Calculated properties

r2SCAN+rVV10 and HSE06 gives KCeSiS4 (space group P21) (remark: signs depend on the cell's orientation) a piezoelectric coefficient d14 of -2.1 pC/N, a piezoelectric coefficient d16 of -3.8 pC/N, a piezoelectric coefficient d21 of 2.9 pC/N, a piezoelectric coefficient d22 of 17.6 pC/N, a piezoelectric coefficient d23 of -7.1 pC/N and a piezoelectric coefficient d25 of -0.6 pC/N.
PBEsol+U gives TiNbO4 (space group I4_1md) (remark: signs depend on the cell's orientation) a piezoelectric coefficient d15 of -15.8 pC/N, a piezoelectric coefficient d31 of 0.6 pC/N and a piezoelectric coefficient d33 of -1.7 pC/N.
PBEsol+U predicts that SrV3(BO3)4 (space group P1) (remark: signs depend on the cell's orientation) has a piezoelectric coefficient d31 of 0.2 pC/N, a piezoelectric coefficient d32 of -0.1 pC/N, a piezoelectric coefficient d33 of -2.0 pC/N, a piezoelectric coefficient d34 of 6.6 pC/N, a piezoelectric coefficient d35 of -9.3 pC/N and a piezoelectric coefficient d36 of -3.2 pC/N.
DFT-r2SCAN gives Bi2ZnPdO6 (space group R3) (remark: signs depend on the cell's orientation) a piezoelectric coefficient d11 of -13.8 pC/N, a piezoelectric coefficient d14 of -6.6 pC/N, a piezoelectric coefficient d15 of 83.5 pC/N, a piezoelectric coefficient d22 of 37.9 pC/N, a piezoelectric coefficient d31 of 1.9 pC/N and a piezoelectric coefficient d33 of 16.9 pC/N.
r2SCAN+rVV10 and r2SCAN predicts that Sb2O2(CO3) (space group Cm) (remark: signs depend on the cell's orientation) has a piezoelectric coefficient d31 of 5.9 pC/N, a piezoelectric coefficient d32 of -7.2 pC/N, a piezoelectric coefficient d33 of 52.0 pC/N and a piezoelectric coefficient d35 of -32.2 pC/N.
DFT-r2SCAN gives La2Ti2O7 (space group Cmc21) (remark: signs depend on the cell's orientation) a piezoelectric coefficient d15 of -12.6 pC/N, a piezoelectric coefficient d24 of 13.1 pC/N, a piezoelectric coefficient d31 of 20.5 pC/N, a piezoelectric coefficient d32 of -1.4 pC/N and a piezoelectric coefficient d33 of -43.5 pC/N.
DFT-r2SCAN gives CuPt-ordered GaAlAs2 (remark: signs depend on the cell's orientation) a piezoelectric coefficient d15 of 1.8 pC/N, a piezoelectric coefficient d22 of 1.0 pC/N, a piezoelectric coefficient d31 of 0.7 pC/N and a piezoelectric coefficient d33 of -1.3 pC/N.
r2SCAN and PBEsol+U predicts that Zn4MnSe5 (space group Cm) (remark: signs depend on the cell's orientation) has a piezoelectric coefficient d11 of 0.4 pC/N, a piezoelectric coefficient d12 of 0.1 pC/N, a piezoelectric coefficient d13 of -0.4 pC/N, a piezoelectric coefficient d15 of 0.2 pC/N, a piezoelectric coefficient d24 of -0.9 pC/N and a piezoelectric coefficient d26 of -0.3 pC/N.
r2SCAN+U and HSE06 predicts that Na4FeO3 (space group Cc) (remark: signs depend on the cell's orientation) has a piezoelectric coefficient d11 of -9.4 pC/N, a piezoelectric coefficient d12 of 7.3 pC/N, a piezoelectric coefficient d13 of -2.0 pC/N, a piezoelectric coefficient d15 of -2.3 pC/N, a piezoelectric coefficient d24 of -2.4 pC/N and a piezoelectric coefficient d26 of 0.0 pC/N.
DFT-r2SCAN gives SrBe3O4 (space group P-62c) (remark: signs depend on the cell's orientation) a piezoelectric coefficient d11 of 0.4 pC/N.
r2SCAN+rVV10 and r2SCAN gives Ba3ThSe7 (space group Imm2) (remark: signs depend on the cell's orientation) a piezoelectric coefficient d15 of 17.9 pC/N, a piezoelectric coefficient d24 of 8.6 pC/N, a piezoelectric coefficient d31 of 4.5 pC/N, a piezoelectric coefficient d32 of 0.8 pC/N and a piezoelectric coefficient d33 of -4.5 pC/N.
r2SCAN+rVV10 and r2SCAN predicts that Cd2ZnTe3 (space group Cc) (remark: signs depend on the cell's orientation) has a piezoelectric coefficient d11 of -1.1 pC/N, a piezoelectric coefficient d12 of 1.1 pC/N, a piezoelectric coefficient d13 of 0.1 pC/N, a piezoelectric coefficient d15 of -1.1 pC/N, a piezoelectric coefficient d24 of -1.7 pC/N and a piezoelectric coefficient d26 of 2.2 pC/N.
DFT-r2SCAN gives Ba3SrMg2Si4O14 (space group Cm) (remark: signs depend on the cell's orientation) a piezoelectric coefficient d11 of 0.1 pC/N, a piezoelectric coefficient d12 of 0.0 pC/N, a piezoelectric coefficient d13 of 0.6 pC/N, a piezoelectric coefficient d15 of -0.8 pC/N, a piezoelectric coefficient d24 of 2.4 pC/N and a piezoelectric coefficient d26 of 1.3 pC/N.
DFT-r2SCAN predicts that Hf2ON2 (space group P1) (remark: signs depend on the cell's orientation) has a piezoelectric coefficient d31 of -0.6 pC/N, a piezoelectric coefficient d32 of 0.1 pC/N, a piezoelectric coefficient d33 of 0.5 pC/N, a piezoelectric coefficient d34 of -1.8 pC/N, a piezoelectric coefficient d35 of -0.5 pC/N and a piezoelectric coefficient d36 of 0.0 pC/N.
r2SCAN+rVV10 and r2SCAN predicts that CdZnSe2 (space group Cm) (remark: signs depend on the cell's orientation) has a piezoelectric coefficient d31 of 0.8 pC/N, a piezoelectric coefficient d32 of -2.0 pC/N, a piezoelectric coefficient d33 of 1.0 pC/N and a piezoelectric coefficient d35 of -3.7 pC/N.
r2SCAN+rVV10 and r2SCAN predicts that ZnIn2Se2S2 (space group P1) (remark: signs depend on the cell's orientation) has a piezoelectric coefficient d21 of -0.6 pC/N, a piezoelectric coefficient d22 of 0.6 pC/N, a piezoelectric coefficient d23 of 0.2 pC/N, a piezoelectric coefficient d24 of 2.3 pC/N, a piezoelectric coefficient d25 of 7.4 pC/N and a piezoelectric coefficient d26 of -0.3 pC/N.